Relaxed structures from a DFT study of Pd on Sn's site in Zn2SnO4 (P4122)

They can include metastable forms and reference structures, such as a clean host or a free molecule. Learned potentials proposed many of the starting structures, and made any amorphous part.

A periodic cell (O64PdSn15Zn32, charge -2), relaxed in r2SCAN with forces of up to 0.13 eV/Å left:
112
Lattice="6.133 6.133 -8.6148 6.133 -6.133 -8.6148 -6.133 6.133 -8.6148" pbc="T T T"
Zn 4.785 6.141 -23.707
O 4.587 3.243 -21.663
O 4.577 6.085 -21.604
Zn 6.129 4.746 -21.537
O 7.707 3.195 -21.442
O 2.95 4.558 -19.492
O 6.178 1.566 -19.353
Sn 7.551 3.063 -19.371
O 6.177 4.561 -19.414
O 9.048 1.576 -19.3
O 2.938 7.709 -19.3
Zn 4.547 4.519 -18.271
O 7.691 0.074 -17.289
O 1.575 2.91 -17.348
O 7.716 2.928 -17.313
O 1.577 6.188 -17.285
O 1.591 9.062 -17.326
O 10.717 0.074 -17.181
Zn 0.092 1.37 -17.233
Pd 3.071 1.449 -17.232
Zn 6.05 1.37 -17.235
Sn 9.202 1.433 -17.235
O 4.565 6.186 -17.18
Sn 3.073 7.564 -17.232
O 4.544 0.044 -17.13
O 4.566 2.91 -17.121
Zn 1.593 4.517 -16.195
Zn 7.664 4.561 -16.144
O 9.361 1.576 -15.17
O -0.047 7.709 -15.152
O 3.205 7.708 -15.165
Zn 4.655 0.043 -15.08
O -0.035 1.567 -15.114
O 6.103 1.562 -15.132
Sn 4.656 3.012 -15.062
Sn -1.408 3.064 -15.096
O -0.036 4.562 -15.054
Zn -1.351 6.128 -15.105
Zn 4.751 6.111 -15.078
Sn -1.416 9.219 -15.106
O -0.036 10.709 -15.052
O 3.186 -1.605 -14.962
O 9.348 -1.56 -15.02
O 6.044 -1.54 -15.038
O 6.039 4.54 -15.043
O 3.192 4.556 -14.975
O 3.352 1.542 -14.65
Zn 1.576 1.553 -13.971
Zn 7.694 1.562 -14.021
Zn 1.566 7.693 -14.005
O 4.535 -2.949 -13.008
O -1.566 3.196 -13.026
O -1.535 6.046 -13.032
O 4.547 6.104 -12.984
O 7.657 -2.836 -12.917
Sn 3.07 -1.437 -12.898
Zn 6.154 -1.373 -12.927
Sn 9.203 -1.419 -12.942
O 4.607 -0.128 -12.867
O 7.727 -0.029 -12.868
O 4.622 3.298 -12.936
Zn 0.011 4.745 -12.93
Sn 3.072 4.712 -12.91
Zn 6.122 4.765 -12.923
O 1.564 6.084 -12.863
O 1.545 -0.089 -12.824
O 1.554 3.241 -12.806
O 7.741 3.186 -12.849
Zn 4.574 1.579 -11.901
Zn -1.562 7.689 -11.885
Zn -1.556 1.562 -11.847
O -3.335 7.681 -11.2
O -3.172 4.532 -10.893
Sn 7.62 -3.118 -10.792
O 2.923 -1.593 -10.828
O 6.234 -1.594 -10.81
Zn 1.361 -0.006 -10.755
Zn 7.521 -0.023 -10.771
Sn 7.576 3.075 -10.786
O 0.045 4.574 -10.801
O 2.931 4.572 -10.833
O 6.24 4.598 -10.819
Zn 1.357 6.14 -10.761
O 6.177 -4.572 -10.722
O 0.058 1.575 -10.703
O 2.925 1.595 -10.688
O 6.203 1.569 -10.729
Sn 1.427 3.086 -10.748
Zn 4.61 -1.573 -9.711
Zn -1.591 4.626 -9.662
Zn 4.622 4.603 -9.709
O 1.571 0.063 -8.662
O 1.582 2.933 -8.685
O -4.535 6.177 -8.724
O 4.574 0.064 -8.58
Zn -0.004 1.369 -8.603
Sn 3.073 1.437 -8.622
Zn 6.149 1.377 -8.637
O 4.565 2.935 -8.555
O 4.558 -3.206 -8.54
O -1.579 2.926 -8.53
Zn -4.533 4.628 -7.573
Zn 1.532 4.603 -7.535
O 3.223 1.595 -6.555
O -0.055 1.567 -6.51
Sn -1.428 3.071 -6.457
O 3.219 -1.594 -6.413
Zn 1.578 1.584 -5.344
O 1.539 -0.123 -4.374
Sn 3.072 -1.436 -4.344
Zn -1.551 1.562 -3.215
Zn 1.502 0.048 -2.162

A periodic cell (O64PdSn15Zn32, charge -2, atomic moments summing to 1.9 μB), relaxed in r2SCAN with forces of up to 0.22 eV/Å left:
112
Lattice="6.133 6.133 -8.6148 6.133 -6.133 -8.6148 -6.133 6.133 -8.6148" pbc="T T T"
Zn 4.774 6.137 -23.708
O 6.074 4.56 -23.628
O 4.56 3.216 -21.633
O 4.566 6.077 -21.597
O 7.714 3.203 -21.456
Zn 6.137 4.766 -21.54
O 2.945 4.568 -19.472
O 6.205 4.583 -19.453
O 6.2 1.573 -19.371
Sn 7.566 3.073 -19.386
O 9.058 1.583 -19.306
O 2.938 7.706 -19.303
Zn 4.582 4.549 -18.297
O 7.706 0.077 -17.297
Zn 6.051 1.382 -17.253
O 7.735 2.943 -17.327
O 1.432 2.998 -17.334
O 1.57 6.198 -17.283
O 1.581 9.04 -17.322
O 10.698 0.073 -17.172
Zn 0.089 1.371 -17.217
Pd 3.071 1.439 -17.234
Sn 9.203 1.444 -17.235
O 4.572 6.199 -17.184
Zn 0.008 7.506 -17.235
Sn 3.072 7.562 -17.234
O 4.681 -0.04 -17.137
O 4.71 3.003 -17.136
Zn 1.562 4.544 -16.177
Zn 7.668 4.563 -16.149
O 9.351 1.58 -15.164
O 3.207 7.706 -15.165
Zn 4.697 0.019 -15.131
O -0.055 1.569 -15.099
O 6.098 1.567 -15.119
Sn 4.686 3.044 -15.109
Sn -1.42 3.069 -15.083
Zn -1.375 6.133 -15.076
Zn 4.751 6.114 -15.083
O -0.059 7.701 -15.133
Sn -1.433 9.204 -15.081
O 6.078 -1.576 -15
O 9.334 -1.575 -14.999
O 3.274 1.557 -15.019
O -0.06 4.579 -15.015
O 3.196 4.568 -14.997
O 6.074 4.57 -15.001
Zn 1.605 1.564 -14.03
Zn 7.692 1.56 -14.015
Zn 1.566 7.692 -14.003
O 4.541 -2.939 -13.015
O 4.576 -0.079 -12.957
O -1.569 3.202 -13.013
O 4.576 3.231 -13.002
O -1.562 6.072 -12.988
O 4.555 6.09 -12.983
O 7.699 -2.901 -12.852
Sn 3.07 -1.435 -12.92
Zn 6.143 -1.368 -12.926
Sn 9.195 -1.434 -12.92
O 1.572 -0.058 -12.865
O 7.719 -0.045 -12.869
Sn 3.08 4.698 -12.933
Zn 0.005 4.763 -12.924
Zn 6.129 4.766 -12.924
O 1.577 6.076 -12.871
O 1.582 3.216 -12.834
O 7.735 3.191 -12.842
Zn 4.596 1.568 -11.885
Zn -1.551 1.56 -11.85
Zn -1.593 7.696 -11.825
O -3.178 4.523 -10.873
O 2.943 4.56 -10.853
O 6.199 4.557 -10.856
O 2.938 -1.577 -10.849
O 6.201 -1.566 -10.85
Zn 1.395 0.004 -10.778
Zn 7.523 -0.021 -10.768
Sn 1.447 3.073 -10.772
Sn 7.573 3.067 -10.777
O 0.072 4.561 -10.84
Zn 1.369 6.14 -10.762
O -3.261 7.692 -10.835
O 6.178 -4.567 -10.736
Sn 7.59 -3.091 -10.745
O 0.074 1.569 -10.718
O 2.944 1.586 -10.687
O 6.202 1.559 -10.722
Zn 4.606 -1.571 -9.701
Zn -1.556 4.598 -9.683
Zn 4.613 4.602 -9.694
O 1.577 0.063 -8.67
O 1.586 2.935 -8.702
O -4.669 6.091 -8.723
O 4.569 0.061 -8.566
Zn 0.003 1.369 -8.615
Sn 3.074 1.439 -8.617
O 4.542 -3.194 -8.527
O -1.571 2.908 -8.534
O 4.561 2.935 -8.536
Zn -4.566 4.597 -7.562
Zn 1.534 4.607 -7.546
O -0.058 1.56 -6.517
O 3.204 1.584 -6.548
Sn -1.427 3.066 -6.466
O 3.207 -1.579 -6.389
O -2.945 4.52 -6.368
Zn 1.551 1.571 -5.358
Sn 3.07 -1.437 -4.32
O 1.567 -0.078 -4.286
Zn -1.549 1.564 -3.224
Zn 1.453 0.024 -2.115

A periodic cell (O64PdSn15Zn32), relaxed in r2SCAN with forces of up to 0.14 eV/Å left:
112
Lattice="6.133 6.133 -8.6148 6.133 -6.133 -8.6148 -6.133 6.133 -8.6148" pbc="T T T"
Zn 4.749 6.123 -23.687
O 4.562 3.196 -21.619
O 4.565 6.063 -21.585
Sn 3.068 4.684 -21.534
Zn 6.139 4.758 -21.538
O 7.711 3.2 -21.448
Zn 4.571 7.686 -20.457
O 2.931 4.543 -19.464
Sn 7.572 3.059 -19.378
O 6.196 4.561 -19.433
O 6.201 1.557 -19.328
O 9.064 1.57 -19.294
O 2.923 7.699 -19.296
O 2.936 1.547 -19.25
Zn 4.57 4.567 -18.311
O 1.617 0.105 -17.279
O 7.694 0.058 -17.276
O 1.595 2.911 -17.295
O 7.708 2.924 -17.31
O 1.57 6.187 -17.276
O 1.579 9.065 -17.313
O 4.517 0.102 -17.171
O 10.706 0.057 -17.175
Zn 0.024 1.373 -17.214
Zn 6.109 1.373 -17.236
Sn 9.2 1.432 -17.225
Pd 3.069 1.489 -17.227
O 4.54 2.911 -17.155
O 4.562 6.187 -17.177
Sn 3.065 7.571 -17.225
Zn 1.563 4.569 -16.141
Zn 7.688 4.568 -16.146
O 3.197 1.547 -15.2
O 9.334 1.57 -15.156
O 3.211 7.7 -15.155
Zn 4.722 -0.003 -15.096
O -0.069 1.557 -15.122
O 6.07 1.554 -15.129
Sn 4.688 3.045 -15.086
Sn -1.439 3.059 -15.075
Zn -1.382 6.129 -15.071
Zn 4.75 6.118 -15.074
O -0.056 7.689 -15.129
Sn -1.424 9.192 -15.078
O 3.205 -1.591 -14.986
O 6.065 -1.563 -15.027
O 9.343 -1.589 -14.988
O 3.202 4.543 -14.988
O 6.061 4.55 -15.028
O -0.064 4.561 -15.02
O -0.05 10.698 -15.031
Zn 7.683 1.549 -13.996
Zn 1.557 1.553 -14.017
Zn 1.561 7.683 -13.997
O 4.564 -2.931 -13.001
O 4.563 -0.063 -12.977
O -1.581 3.202 -13.005
O 4.544 3.186 -13.016
O -1.575 6.071 -12.965
O 4.564 6.061 -12.97
Sn 3.071 -1.445 -12.92
Zn 6.132 -1.381 -12.919
O 1.576 -0.061 -12.873
O 7.702 -0.074 -12.866
Sn 3.066 4.686 -12.919
Zn -0.006 4.757 -12.916
Zn 6.133 4.754 -12.919
O 1.568 6.063 -12.866
O 7.723 -2.949 -12.821
O 1.571 3.198 -12.832
O 7.701 3.202 -12.835
Zn 4.571 1.55 -11.84
Zn -1.558 7.684 -11.819
O 2.929 -1.581 -10.85
O -3.208 4.541 -10.851
Sn 7.578 -3.089 -10.75
O 6.205 -1.584 -10.81
Zn 1.381 -0.004 -10.766
Zn 7.515 -0.015 -10.763
Sn 1.423 3.06 -10.759
Sn 7.562 3.058 -10.766
O 2.923 4.546 -10.85
O 0.047 4.565 -10.806
O 6.202 4.572 -10.811
Zn 1.382 6.123 -10.764
O 6.195 -4.579 -10.706
O 0.055 1.556 -10.71
O 2.924 1.573 -10.68
O 6.192 1.554 -10.712
Zn 4.579 -1.566 -9.691
Zn -1.588 4.603 -9.675
Zn 4.575 4.571 -9.693
O 1.57 0.053 -8.662
O 1.576 2.922 -8.692
O 4.562 0.052 -8.561
Zn 0 1.366 -8.612
Sn 3.067 1.434 -8.61
Zn 6.132 1.365 -8.613
O 4.558 -3.209 -8.527
O -1.58 2.931 -8.523
O 4.558 2.923 -8.531
Zn -4.549 4.605 -7.548
Zn 1.559 4.571 -7.531
O -0.06 1.554 -6.511
O 3.209 1.572 -6.541
Sn -1.43 3.059 -6.454
O 3.203 -1.581 -6.371
Zn 1.561 1.547 -5.383
Sn 3.062 -1.442 -4.302
O 1.569 -0.063 -4.243
Zn -1.551 1.552 -3.224
Zn 1.412 -0.001 -2.124

A periodic cell (O64PdSn15Zn32, charge +2), relaxed in r2SCAN with forces of up to 0.17 eV/Å left:
112
Lattice="6.133 6.133 -8.6148 6.133 -6.133 -8.6148 -6.133 6.133 -8.6148" pbc="T T T"
Zn 4.772 6.136 -23.726
O 4.549 3.209 -21.619
O 4.577 6.082 -21.633
Zn 6.133 4.765 -21.538
O 7.704 3.195 -21.438
Zn 4.571 7.671 -20.475
O 2.935 4.579 -19.496
Sn 7.564 3.067 -19.384
O 6.192 4.57 -19.443
O 9.057 1.576 -19.291
O 2.93 7.715 -19.306
O 2.92 1.574 -19.246
O 6.149 1.571 -19.238
Zn 4.568 4.633 -18.347
O 7.641 0.105 -17.262
O 1.609 2.977 -17.305
O 7.721 2.957 -17.31
O 1.56 6.191 -17.298
O 1.585 9.04 -17.33
O 10.753 0.105 -17.202
Sn 9.198 1.431 -17.231
Pd 3.062 1.602 -17.228
Zn 6.193 1.58 -17.191
O 4.52 2.976 -17.156
O 4.569 6.189 -17.164
Sn 3.065 7.547 -17.229
Zn 1.56 4.635 -16.115
Zn 1.586 10.446 -15.974
O 6.004 1.548 -15.197
O -0.018 1.571 -15.224
O 3.213 1.573 -15.213
O 9.34 1.576 -15.172
O 3.2 7.715 -15.154
O 6.008 -1.504 -15.072
Sn -1.433 3.067 -15.078
Sn 4.665 3.099 -15.057
Zn -1.369 6.15 -15.08
Zn 4.759 6.15 -15.062
O -0.049 7.718 -15.129
Sn -1.45 9.199 -15.075
O 9.334 -1.565 -15.021
Zn 4.669 0.031 -14.982
O -0.062 4.571 -15.019
O 3.195 4.581 -14.97
O 6.062 4.564 -15.039
O -0.058 10.701 -15.032
O 3.212 -1.609 -14.913
Zn 1.547 1.559 -14
Zn 7.67 1.561 -14.032
Zn 1.558 7.673 -13.986
O 4.595 -2.926 -12.972
Sn 9.201 -1.414 -12.959
O -1.575 3.194 -13.023
O 4.55 3.208 -13.001
O -1.58 6.071 -12.971
O 4.577 6.082 -12.951
Sn 3.076 -1.453 -12.863
Zn 6.134 -1.368 -12.926
O 1.578 -0.061 -12.876
O 4.556 -0.055 -12.942
O 7.687 -0.052 -12.897
O 7.668 3.206 -12.876
Sn 3.066 4.718 -12.896
Zn -0.003 4.764 -12.924
Zn 6.13 4.765 -12.92
O 7.716 -2.923 -12.843
O 1.582 3.211 -12.841
O 1.555 6.081 -12.831
Zn 4.563 1.569 -11.824
Zn -1.549 7.689 -11.846
O -3.214 4.524 -10.935
Sn 7.595 -3.036 -10.787
O 2.916 -1.575 -10.821
O 6.2 -1.57 -10.808
Zn 1.365 0.016 -10.767
Zn 7.503 0.015 -10.786
Sn 1.445 3.064 -10.772
Sn 7.557 3.061 -10.795
O 0.056 4.568 -10.816
O 2.928 4.568 -10.831
O 6.254 4.63 -10.776
O 0.045 1.584 -10.716
O 2.923 1.577 -10.684
O 6.186 1.574 -10.719
Zn 1.359 6.137 -10.737
O 6.259 -4.587 -10.649
Zn -1.589 4.313 -9.873
Zn 4.571 -1.519 -9.687
Zn 4.595 4.583 -9.684
Zn 6.069 -4.554 -8.656
O 1.563 0.081 -8.673
O 1.569 2.94 -8.703
O 4.566 0.08 -8.558
Zn 0 1.382 -8.612
Zn 6.128 1.383 -8.619
Sn 3.066 1.455 -8.615
O -3.801 5.852 -8.63
O -2.337 5.851 -8.603
O 4.541 -3.176 -8.537
O -1.587 2.907 -8.519
O 4.561 2.941 -8.53
Zn 1.533 4.583 -7.551
Zn 1.559 -1.518 -7.545
O -0.054 1.575 -6.511
O 3.207 1.578 -6.546
O 3.213 -1.576 -6.412
Sn -1.429 3.06 -6.438
Zn 1.568 1.571 -5.405
Sn 3.055 -1.454 -4.371
O 1.575 -0.054 -4.289
Zn -1.538 1.562 -3.201
Zn 1.463 0.031 -2.248

A periodic cell (O64PdSn15Zn32, charge -4), relaxed in r2SCAN with forces of up to 0.16 eV/Å left:
112
Lattice="6.133 6.133 -8.6148 6.133 -6.133 -8.6148 -6.133 6.133 -8.6148" pbc="T T T"
Zn 4.786 6.14 -23.705
O 4.596 3.24 -21.661
O 4.584 6.087 -21.607
Zn 6.135 4.74 -21.539
O 7.706 3.198 -21.441
O 2.954 4.556 -19.488
Sn 7.551 3.062 -19.369
O 6.174 4.561 -19.416
O 6.174 1.563 -19.343
O 9.051 1.57 -19.302
O 2.933 7.703 -19.307
Zn 4.553 4.528 -18.269
O 7.69 0.065 -17.288
O 1.567 2.92 -17.347
O 7.713 2.923 -17.309
O 1.571 6.187 -17.293
O 1.586 9.062 -17.326
O 10.716 0.065 -17.179
Zn 0.08 1.367 -17.239
Zn 6.058 1.365 -17.228
Sn 9.202 1.43 -17.234
Pd 3.068 1.452 -17.22
O 4.569 6.188 -17.175
Sn 3.071 7.566 -17.236
O 4.553 0.041 -17.129
O 4.573 2.921 -17.111
Zn 1.586 4.529 -16.195
Zn 7.668 4.562 -16.145
O 9.357 1.57 -15.164
O -0.04 7.705 -15.157
O 3.207 7.704 -15.164
Zn 4.651 0.041 -15.081
O -0.033 1.565 -15.122
O 6.101 1.56 -15.133
Sn 4.661 3.018 -15.051
Sn -1.41 3.064 -15.098
O -0.035 4.565 -15.051
Zn -1.349 6.131 -15.106
Zn 4.765 6.116 -15.08
Sn -1.412 9.217 -15.107
O 3.19 -1.593 -14.964
O 9.351 -1.556 -15.021
O 6.045 -1.531 -15.037
O 6.045 4.542 -15.043
O 3.189 4.556 -14.98
O -0.03 10.711 -15.048
O 3.36 1.541 -14.617
Zn 1.57 1.552 -13.978
Zn 7.692 1.564 -14.018
Zn 1.568 7.697 -14.005
O 4.543 -2.946 -13.004
O -1.562 3.199 -13.027
O -1.533 6.052 -13.036
O 4.552 6.106 -12.989
O 7.663 -2.842 -12.918
Sn 3.074 -1.435 -12.894
Zn 6.157 -1.381 -12.929
Sn 9.21 -1.423 -12.941
O 4.615 -0.129 -12.853
O 7.725 -0.032 -12.867
O 7.735 3.192 -12.852
O 4.623 3.303 -12.928
Zn 0.009 4.744 -12.929
Sn 3.07 4.713 -12.912
Zn 6.124 4.767 -12.924
O 1.561 6.088 -12.862
O 1.544 -0.085 -12.823
O 1.547 3.242 -12.813
Zn 4.556 1.58 -11.9
Zn -1.556 7.689 -11.887
Zn -1.56 1.565 -11.849
O -3.329 7.677 -11.198
O -3.178 4.539 -10.892
Sn 7.622 -3.119 -10.793
O 2.924 -1.592 -10.822
O 6.237 -1.599 -10.811
Zn 1.353 -0.004 -10.757
Zn 7.507 -0.019 -10.777
Sn 1.42 3.084 -10.751
Sn 7.571 3.073 -10.787
O 0.037 4.58 -10.804
O 2.924 4.58 -10.832
O 6.238 4.607 -10.818
Zn 1.358 6.14 -10.763
O 6.181 -4.577 -10.721
O 0.049 1.572 -10.702
O 2.917 1.588 -10.694
O 6.192 1.569 -10.731
Zn 4.611 -1.573 -9.715
Zn -1.594 4.621 -9.663
Zn 4.609 4.593 -9.717
O 1.566 0.057 -8.668
O 1.576 2.93 -8.685
O -4.545 6.175 -8.715
O 4.579 0.059 -8.581
Zn -0.001 1.377 -8.605
Sn 3.072 1.432 -8.626
Zn 6.145 1.382 -8.644
O 4.567 2.932 -8.56
O 4.563 -3.211 -8.545
O -1.577 2.928 -8.53
Zn -4.534 4.619 -7.575
Zn 1.54 4.59 -7.529
O 3.225 1.588 -6.555
O -0.048 1.568 -6.517
Sn -1.428 3.072 -6.455
O 3.218 -1.588 -6.418
Zn 1.585 1.584 -5.356
O 1.537 -0.115 -4.376
Sn 3.072 -1.433 -4.346
Zn -1.548 1.565 -3.216
Zn 1.506 0.041 -2.151

A periodic cell (O64PdSn15Zn32, charge -1, atomic moments summing to 1 μB), relaxed in r2SCAN with forces of up to 0.19 eV/Å left:
112
Lattice="6.133 6.133 -8.6148 6.133 -6.133 -8.6148 -6.133 6.133 -8.6148" pbc="T T T"
Zn 4.769 6.131 -23.692
O 4.572 3.211 -21.633
O 4.569 6.069 -21.591
Zn 6.133 4.745 -21.535
O 7.709 3.196 -21.44
Zn 4.572 7.687 -20.459
O 2.937 4.551 -19.476
Sn 7.557 3.058 -19.372
O 6.185 4.559 -19.42
O 6.186 1.56 -19.334
O 9.053 1.57 -19.292
O 2.929 7.7 -19.296
Zn 4.557 4.536 -18.286
O 1.591 0.059 -17.307
O 7.689 0.063 -17.275
O 1.571 2.916 -17.325
O 7.711 2.923 -17.308
O 1.571 6.184 -17.276
O 1.582 9.059 -17.313
O 10.709 0.063 -17.175
Zn 0.056 1.37 -17.225
Zn 6.075 1.369 -17.227
Sn 9.2 1.429 -17.225
Pd 3.066 1.456 -17.228
O 4.56 6.184 -17.177
Zn 0.005 7.499 -17.229
Sn 3.065 7.565 -17.226
O 4.541 0.057 -17.144
O 4.559 2.916 -17.126
Zn 1.573 4.536 -16.166
Zn 7.676 4.563 -16.142
O 9.346 1.571 -15.157
O 3.205 7.701 -15.156
Zn 4.689 0.023 -15.08
O -0.052 1.559 -15.116
O 6.086 1.56 -15.118
Sn 4.672 3.03 -15.06
Sn -1.424 3.057 -15.08
Zn -1.368 6.126 -15.077
Zn 4.746 6.109 -15.074
O -0.055 7.697 -15.132
Sn -1.426 9.204 -15.081
O 3.195 -1.598 -14.969
O 6.055 -1.555 -15.026
O 9.343 -1.574 -15.001
O 3.254 1.55 -14.985
O 6.053 4.545 -15.025
O -0.053 4.559 -15.03
O 3.194 4.551 -14.977
O -0.044 10.699 -15.036
Zn 1.577 1.548 -13.994
Zn 7.689 1.556 -14.001
Zn 1.561 7.684 -13.995
O 4.55 -2.937 -13.002
O -1.577 3.198 -13.012
O 4.571 3.223 -12.97
O -1.559 6.058 -12.991
O 4.553 6.074 -12.971
O 7.695 -2.909 -12.866
Sn 3.068 -1.443 -12.905
Zn 6.14 -1.38 -12.922
Sn 9.203 -1.445 -12.93
O 4.576 -0.085 -12.927
O 7.713 -0.06 -12.867
Zn 0 4.746 -12.918
Sn 3.064 4.688 -12.909
Zn 6.126 4.752 -12.917
O 1.565 6.068 -12.86
O 1.56 -0.077 -12.844
O 1.561 3.211 -12.818
O 7.715 3.197 -12.834
Zn 4.574 1.556 -11.841
Zn -1.575 7.683 -11.842
Zn 4.576 7.689 -11.835
O -3.196 4.535 -10.867
O -3.255 7.682 -10.854
Sn 7.593 -3.104 -10.775
O 2.926 -1.59 -10.835
O 6.213 -1.588 -10.814
Zn 1.368 -0.008 -10.759
Zn 7.519 -0.023 -10.764
Sn 1.426 3.071 -10.756
Sn 7.568 3.063 -10.767
O 0.044 4.566 -10.801
O 2.924 4.559 -10.836
O 6.211 4.578 -10.811
Zn 1.364 6.131 -10.758
O 6.179 -4.575 -10.719
O 0.055 1.564 -10.706
O 2.921 1.578 -10.675
O 6.2 1.557 -10.708
Zn 4.592 -1.571 -9.694
Zn -1.592 4.609 -9.665
Zn 4.587 4.58 -9.693
O 1.567 0.056 -8.659
O 1.575 2.924 -8.69
O 4.565 0.055 -8.562
Zn -0.005 1.367 -8.611
Sn 3.066 1.433 -8.611
O 4.555 -3.21 -8.528
O -1.582 2.924 -8.522
O 4.558 2.924 -8.532
Zn -4.542 4.611 -7.556
Zn 1.546 4.579 -7.529
O -0.067 1.557 -6.515
O 3.213 1.578 -6.546
Sn -1.436 3.064 -6.453
O 3.208 -1.59 -6.385
Zn 1.558 1.557 -5.382
Sn 3.065 -1.441 -4.316
O 1.556 -0.084 -4.296
Zn 1.442 0.022 -2.143

A periodic cell (O64PdSn15Zn32, charge +1, atomic moments summing to 0.9 μB), relaxed in r2SCAN with forces of up to 0.11 eV/Å left:
112
Lattice="6.133 6.133 -8.6148 6.133 -6.133 -8.6148 -6.133 6.133 -8.6148" pbc="T T T"
Zn 4.738 6.115 -23.689
O 4.563 3.198 -21.616
O 4.566 6.066 -21.591
Sn 3.069 4.685 -21.531
Zn 6.139 4.755 -21.538
O 7.712 3.2 -21.446
Zn 4.57 7.684 -20.455
O 2.932 4.546 -19.461
Sn 7.574 3.065 -19.377
O 6.198 4.559 -19.432
O 6.196 1.55 -19.304
O 9.06 1.569 -19.294
O 2.922 7.707 -19.296
O 2.937 1.544 -19.247
Zn 4.572 4.582 -18.315
O 1.618 0.117 -17.275
O 7.688 0.057 -17.274
O 1.606 2.905 -17.292
O 7.7 2.914 -17.306
O 1.57 6.19 -17.279
O 1.579 9.07 -17.312
O 4.514 0.116 -17.175
O 10.711 0.056 -17.178
Zn 0.01 1.386 -17.218
Zn 6.122 1.385 -17.233
Sn 9.2 1.422 -17.225
Pd 3.066 1.487 -17.225
O 4.529 2.905 -17.159
O 4.563 6.19 -17.173
Sn 3.066 7.573 -17.226
Zn 1.561 4.582 -16.138
Zn 7.687 4.574 -16.149
O 3.197 1.545 -15.203
O 9.337 1.569 -15.155
O 3.211 7.707 -15.156
Zn 4.711 -0.011 -15.079
O 6.059 1.542 -15.144
O -0.063 1.55 -15.147
Sn -1.443 3.065 -15.075
Sn 4.679 3.052 -15.081
Zn -1.382 6.131 -15.07
Zn 4.748 6.12 -15.074
O -0.053 7.687 -15.131
Sn -1.42 9.189 -15.076
O 3.214 -1.574 -14.993
O 6.063 -1.559 -15.025
O 9.343 -1.59 -14.987
O 3.201 4.547 -14.99
O 6.061 4.544 -15.029
O -0.065 4.559 -15.021
O -0.05 10.701 -15.029
Zn 7.684 1.546 -13.996
Zn 1.555 1.554 -14.013
Zn 1.562 7.681 -13.998
O 4.564 -2.929 -12.999
O 4.566 -0.06 -12.981
O -1.58 3.2 -13.007
O 4.542 3.182 -13.017
O -1.575 6.072 -12.964
O 4.567 6.061 -12.969
Sn 3.069 -1.442 -12.917
Zn 6.135 -1.388 -12.917
O 1.575 -0.06 -12.873
O 7.699 -0.075 -12.867
Sn 3.064 4.687 -12.92
Zn 6.13 4.746 -12.921
Zn -0.006 4.754 -12.916
O 1.566 6.066 -12.861
O 7.724 -2.953 -12.819
O 1.571 3.199 -12.835
O 7.701 3.203 -12.837
Zn 4.569 1.551 -11.834
Zn -1.554 7.685 -11.824
Zn 4.581 7.682 -11.838
Sn 7.587 -3.082 -10.755
O 2.932 -1.579 -10.848
O 6.207 -1.589 -10.808
Zn 1.381 -0.001 -10.767
Zn 7.518 -0.012 -10.763
Sn 1.42 3.058 -10.761
Sn 7.559 3.055 -10.767
O 2.923 4.544 -10.85
O -3.215 4.558 -10.844
O 0.048 4.567 -10.808
O 6.204 4.574 -10.812
Zn 1.394 6.114 -10.764
O 6.206 -4.591 -10.691
O 0.052 1.555 -10.709
O 2.922 1.572 -10.681
O 6.191 1.552 -10.709
Zn 4.581 -1.559 -9.688
Zn -1.579 4.593 -9.68
Zn 4.577 4.564 -9.692
O 1.568 0.052 -8.666
O 1.574 2.919 -8.692
O 4.565 0.052 -8.556
Zn 0.002 1.367 -8.613
Sn 3.066 1.429 -8.611
Zn 6.131 1.367 -8.612
O 4.565 -3.217 -8.531
O -1.58 2.937 -8.524
O 4.558 2.919 -8.53
Zn -4.557 4.594 -7.543
Zn 1.557 4.565 -7.531
O -0.058 1.552 -6.515
O 3.21 1.571 -6.54
Sn -1.425 3.056 -6.454
O 3.2 -1.58 -6.373
Zn 1.563 1.548 -5.389
Sn 3.064 -1.443 -4.305
O 1.566 -0.061 -4.239
Zn 1.422 -0.009 -2.14
